Computed values

rev-vdW-DF2//r2SCAN+rVV10 gives the reaction H2S → SH* + H* (dissociative adsorption) on bare GaAs(110) (1.35 nm² cell) (remark: not checked against measurements) an adsorption energy before reaction (negative if bound) of -0.74 eV and a reaction energy relative to the separated reactants of -0.77 eV.

r2SCAN+rVV10 predicts that the reaction Si-O + H2S → Si-SH + H-O of one molecule with one Si-O bond in organosilicate glass (SiCOH) with one methyl group to three Si (modelled as Si30C10O55H30) (at one 1.62 Å bond picked as typical, with the attacked Si bonded to 4 O, and the leaving O to 2 Si at an angle of 136° to the bond) (remark: not checked against measurements; the glass is a bond-switching model) has an insertion energy of the intact molecule from the gas phase to a site beside the bond in the empty glass of -0.43 eV.

r2SCAN+rVV10 predicts that La substituting for Hf at the 180° domain wall on (010) in ferroelectric orthorhombic (Pca2_1) Hf0.5Zr0.5O2 (tetragonal pattern retained, polar layers in registry, alternating cation planes along c, -1% biaxial strain perpendicular to the polar axis, charge state -1, defect at fractional (0, 0, 0) of the non-polar parent, 53 Å² of wall area per defect, wall motion with oxygen remaining inside its cation tetrahedron) (remark: not checked against measurements) has a pristine-wall migration barrier for the same area of wall of 0.097 eV.

DFT (r2SCAN) gives interstitial Li at the perfect basal screw dislocation in GaN [P63mc] (Burgers vector 1/3⟨11-20⟩, line along ⟨11-20⟩, core structure: shuffle set, in the middle of a six-membered ring, one defect per 12.7 Å of line) (remark: this method missed its lab check in Si) a binding energy to the dislocation (positive = attractive) at a Fermi level 0.16 eV above the VBM of 0.19 eV and a binding energy to the dislocation (positive = attractive) at a Fermi level 2.15 eV above the VBM of 0.96 eV.